DFT results

RPBE run on (111) surface of platinum strained by −0.4% finished: lowest ΔE for place exchange with the second layer = 0.00 eV, ΔE(OH) − ΔE_scaling(OH) = 0.24 eV
optB86b-vdW run on LiTlP2S6 (No. 149) finished: E_f = -0.45 eV per atom
r²SCAN run on scheelite-type KTcO4 finished: E_f = -1.86 eV per atom; vs experiment: formation enthalpy = -1035.1 kJ/mol (298 K)
GGA-PBE run on B2 YTl(111) finished: specific surface energy = 0.86 J m⁻²